{"formula": "rhombohedral In2Ga3Al2P7", "sg": "R3m", "case": "+1.5% uniaxial strain along [1-100]", "xc": "PBEsol", "remark": "doubtful", "average electron effective mass [m₀]": 0.13}
{"formula": "monoclinic Ge2H2Cl4", "sg": "P21/c", "xc": "HSE06+D3(BJ)", "average electron effective mass [m₀]": 1.97}
{"formula": "monoclinic Li2CuSbS4", "sg": "Pc", "xc": "PBEsol", "average electron effective mass [m₀]": 0.33}
{"formula": "wurtzite BeO", "case": "-3.6% uniaxial strain along [1-100]", "xc": "HSE06", "average electron effective mass [m₀]": 0.59}